Simulation summary

crystal  space group  case  functional  remark  result
pristine GaN(10-10)  -  recoil ejection of Ga from the surface, gallium at a depth of 0.26 Å from the slab's highest atom, attached through 3 Ga–N bonds, recoiling perpendicularly outward, 0 K, 0.99 nm² cell  HSE06 on r2SCAN geometries  not checked against measurements  unrelaxed binding energy of Ga (cost of removal as a neutral atom, all atoms fixed) 9.19 eV
α-alumina  R-3c, rhombohedral  carbon-gallium pair (C(O)–Ga(Al)), charge state +3, total spin 1/2, approximate point group C1  r2SCAN on HSE06 geometries  -  summed spin population Σρ(Al) 0.07 electrons; summed spin population Σρ(C) 0.58 electrons; summed spin population Σρ(Ga) 0.03 electrons; summed spin population Σρ(O) 0.32 electrons
antipolar Pbca Hf0.5Zr0.5O2 co-doped with 6.25% La and 3.12% Ce on the cation sublattice and charge-compensated by 1.56% vacancies on the O sublattice  -  fully relaxed Zr15Hf14La2CeO63 supercell, one special quasi-random structure  r2SCAN+rVV10  not checked against measurements  energy relative to the polar orthorhombic Pca2_1 phase -7.1 meV per formula unit
sinoite (disilicon dinitride oxide)  -  aluminum-phosphorus pair (Al(Si)–P(Si)), charge +1, spin 1/2, about C1 symmetry, nucleus: Si with 1 O at 1.62 Å and 3 N at 1.70 to 1.76 Å, 1.76 Å from the atom with the most spin  HSE06 hybrid DFT  -  spin density integrated over the atom's Voronoi cell -0.002 electrons; PAW-sphere s spin population of the atom -0.003 electrons; site-projected net spin of p character (PAW sphere) -0.008 electrons; atomic d spin population ρd (PAW sphere) 0.003 electrons
rutile titanium dioxide  P42/mnm, tetragonal  copper incorporated on the titanium sublattice, net spin moment: 5 μB for charge +2, 4 μB for charge +1, metastable defect configuration for charge +1  DD-r2SCAN  the same atoms are lower as another defect; depends on the cell's size; such values missed their lab check  effective vibrational energy ħΩ of the charge +2 state along the +2/+1 configuration coordinate 28 meV; Franck–Condon shift dFC in charge state +1, from the geometry of charge state +2 1.17 eV; HR factor, q = +1, starting at the q = +2 geometry 32; effective vibrational energy ħΩ of the charge +1 state along the +2/+1 configuration coordinate 31 meV; emission bandwidth at 0 K for electron capture by a center of charge +2 0.50 eV
initially bare Ge(100), with buckled dimers (p(2×2)), after adsorbing 9.4 N per nm²  -  1.28 nm² cell  r2SCAN+rVV10  a rebuilt layer, which a real surface needn't reach; from a provisional projection  baseline mean ICOHP per surviving Ge–Ge back bond, prior to modification, surface Ge that goes on to bond 2 added N -4.85 eV; post-modification mean ICOHP of surviving Ge-Ge back bonds at surface Ge bonded to 2 added N -5.08 eV
one oxygen atom on suspended monolayer 1H-MoS2 with a single top-side sulfur vacancy  -  -  RPBE-D3(0) on r2SCAN+rVV10 geometries  r2SCAN+rVV10 missed the one such barrier measured; bonds of the sheet break open; the guest pulls one of the sheet's atoms from its place; assumes that the spin changes freely; partly strain, at r2SCAN+rVV10's lattice constant  permeation barrier from above, referenced to the landing site 6.14 eV; bottom-to-top penetration barrier from the landing site 2.95 eV
diamond cubic Si  Fd-3m  Au on Si's site next to interstitial Fe, charge +1, spin 1, about Cs symmetry, nucleus: Si with 4 Si at 2.34 to 2.36 Å, 5.93 Å from the atom with the most spin  PBEsol on HSE06 geometries  another electronic state than HSE06's; may be spin-contaminated  spin density integrated over the atom's Voronoi cell -0.014 electrons
single yttrium adatom on a bare AlN(10-10) surface  -  -  transition-state theory on r2SCAN+rVV10  this method missed its lab check on barriers  adatom hop rate per path along the easy diffusion direction at 25 °C 0.084 s⁻¹; adatom hop rate per path along the easy diffusion direction at 100 °C 51 s⁻¹; adatom hop rate per path along the easy diffusion direction at 250 °C 75000 s⁻¹; adatom hop rate per path along the easy diffusion direction at 400 °C 4.3e+06 s⁻¹
Zr(OH)3-OZr(OH)3 cluster model of ZrO2 at the third transition state of zirconium–oxygen bond scission by HF2⁻ in water  -  1 further explicit water, etchant at 1 mol/L, a path on which the metal first binds the new group; at this point: H transfer  B3LYP-D4/C-PCM  -  Zr–O_LG distance (LG: leaving group) 2.251 Å; abs(ν_imag) 1204 cm⁻¹
a Si dangling bond (backed by two O and one Si) with Al in place of the Si near the interface of SiO2 on Si(001) (model 2)  -  0.9 Å into the amorphous SiO2 from interface 1  HISS  one site in one model; a metastable level in HSE06; the defect moves or rebonds away from this site; the carrier is trapped on other atoms nearby; the same calculation in HSE06 missed its lab check  defect level (0/-1) above EV of silicon 1.15 eV
monoclinic ZrO2  P21/c  Nb on Zr's site next to a vacancy of O, charge 0, spin 1/2, on the O site with 4 Zr at a mean 2.21 Å, about C1 symmetry, nucleus: Zr with 6 O at 2.07 to 2.22 Å, 3.39 Å from the atom with the most spin  HSE06 hybrid DFT  not checked against measurements  e²qQ/h (⁹¹Zr) -41.2 MHz; η 0.77